clean InP(110), surface P atom (bonded to 3 In, and to Hf of the adsorbate; 0.4 Å below the adsorbate-free surface's top heavy atom) beside intact adsorbed HfCl4, surface coverage 0.68 nm⁻² by r2SCAN ΔSCF on r2SCAN+rVV10 geometries (remark: its lab check passed, but had no case like this) => P 2p3/2 core ionization energy (relative to the vacuum level of the surface with no adsorbate, calibrated using one experimental peak) 133.64 eV, binding energy offset of the phosphorus 2p3/2 photoemission peak from the substrate's own peak 0.32 eV, initial-state contribution to the P 2p3/2 core-level shift relative to the substrate peak 0.07 eV, P 2p3/2 XPS shift due to final-state effects, measured from the substrate's own peak 0.25 eV
clean GaP(110), surface P atom (bonded to 3 Ga; level with the surface's top heavy atom; one of 6 alike) by PBEsol ΔSCF on r2SCAN+rVV10 geometries => P 2p3/2 ionization potential (IP, relative to vacuum, aligned to one experimental line) 133.63 eV, binding energy offset of the phosphorus 2p3/2 photoemission peak from the substrate's own peak -0.26 eV
coherent epitaxial GaP film on Si(001), mean line of the regular P atoms inside the GaP in a stack by HSE06 ΔSCF (remark: one small model of the interface) => binding energy of the phosphorus 2p3/2 core level with respect to the top of the silicon valence band, calibrated on one measured line 128.61 eV
pristine Rh(111), P atom (bonded to 3 Rh of the surface) of reacted PCl3 (split into P (on Rh) and 3 × Cl (on Rh)), surface coverage 1.01 nm⁻² by PBEsol ΔSCF on r2SCAN+rVV10 geometries (remark: its lab check passed, but had no case like this; other products may be lower) => Fermi-referenced P 2p3/2 XPS binding energy calibrated to a single measured peak 128.72 eV
gaseous trimethoxyphosphine (P(OMe)3), P atom (bonded to 3 O), isolated-molecule calculation by PBEsol ΔSCF on r2SCAN+rVV10 geometries => P 2p3/2 ionization potential (IP, relative to vacuum, aligned to one experimental line) 138.11 eV, P 2p3/2 XPS peak shift in binding energy, referenced to P with 3 bonded H neighbours in PH3 vapour 1.07 eV
overlayer of HfO2 on (001)-oriented InP terminated by indium atoms, mean line of the regular P atoms inside the InP in a stack by PBEsol ΔSCF on HSE06 geometries (remark: one small model of the interface) => phosphorus 2p3/2 core-electron binding energy (ref. InP VBM, single-line experimental calibration) 128.23 eV
In0.5Ga0.5As coherently grown on (001)-oriented InP, mean line of the regular P atoms inside the InP in a stack by HSE06 ΔSCF (remark: one small model of the interface; the alloy is an ordered stand-in) => phosphorus 2p3/2 core-electron binding energy (ref. In0.5Ga0.5As VBM, single-line experimental calibration) 128.07 eV
amorphous Al2O3 with a surface OH density of 7.2 nm⁻², P atom (in Cl2P; bonded to 2 Cl, and to O of the surface) of reacted PCl3 (split into Cl2P (on O) and HCl (with H from the slab, with no bond to the surface)), surface coverage 0.90 nm⁻² by HSE06 ΔSCF on r2SCAN+rVV10 geometries (remark: its lab check passed, but had no case like this; one small patch, and a learned potential made the glass; the surface is metastable, as it has a lower form; other products may be lower) => P 2p3/2 core ionization energy (relative to the vacuum level of the surface with no adsorbate, calibrated using one experimental peak) 138.21 eV